First-principles data

r²SCAN gives Ca6Au2Ga (Fmmm) a bare intraband plasma frequency ħω_p of 3.01 eV, a lowest bare plasma energy over all polarisations of 2.31 eV, a lowest plasmon excitation energy of 10.23 eV, a −Re(ε)/Im(ε) at a wavelength of 633 nm of 1.4, a fraction of incident sunlight absorbed by an opaque specimen of 30 % and a fraction of daylight transmitted by a 10-nm-thick film of 52 %.
r²SCAN+rVV10 predicts that NiV₂Se₆ (C2/m, monoclinic) has an E_form of -0.6 eV/atom.